hybrid DFT (HSE06) run on CuAuCdGeS3Te (P1), P = 2 GPa finished: relative change in volume ΔV/V0 = -3.525 %
hybrid DFT (HSE06) run on YHfZr2 (Cmmm) (remark: doubtful: it includes the strain energy of another functional's geometry) finished: formation energy per atom = 0.23 eV/atom
hybrid DFT (HSE06) run on Y2CuGa (P4/mmm) finished: DOS within ~0.2 eV of EF = 0.551 states/eV per atom, mean Fermi velocity ⟨vF⟩ = 4.350 10⁵ m/s
SevenNet-l3i5 (machine-learned potential) run on InGa2N3 (P3m1) finished: formation energy per atom = -0.26 eV/atom